Calculated properties

[GGA-PBEsol] ZnCdGe2P3As (space group No. 1): hole effective mass m_h* harmonically averaged over directions = 0.161 m₀
[r2SCAN+SOC] WZnAl2 (space group No. 69): D(E) averaged from about 0.4 eV below to about 0.4 eV above E_F = 0.081 states/eV per atom
[HSE] CsRbInGaO4 (space group No. 82), under 3 GPa: calculated band gap = 4.05 eV
[r2SCAN-L] SiGa (space group No. 38): D(E) averaged from about 0.2 eV below to about 0.2 eV above E_F = 0.412 states/eV per atom
[r²SCAN] LaSn2Sb (space group No. 123): formation energy per atom = -0.60 eV per atom
[HSEsol] Ba2ScO3F (space group No. 129): electron effective mass = 0.60 m₀
[LDA] Y2LaNi (space group No. 99): calculated band gap = 0.00 eV
[r²SCAN] LaHg3Al (space group No. 107), constrained to the LaZn3Al lattice: D(E) averaged from about 0.2 eV below to about 0.2 eV above E_F = 0.349 states/eV per atom
[GGA-PBEsol] BaBiPO6 (space group P312): electron effective mass = 0.47 m₀
[PBEsol+D3(BJ)] aluminum nitride (AlN) (space group No. 136), +1.5% uniaxial strain parallel to [110]: strain-induced change in total energy = 2.206 meV/atom, uniaxial stress (tension positive) = 4.361 GPa
[PET-OMAD-S (machine-learned potential)] Ba4AsTe2I (space group I4/mmm): bulk modulus B_0 = 28 GPa
[r2SCAN+D3(BJ)] HfVSe2Te2 (space group No. 10), constrained to the HfZrSe2Te2 lattice: lowest Γ-point phonon frequency excluding acoustic modes (imaginary reported as negative) = 66.36 1/cm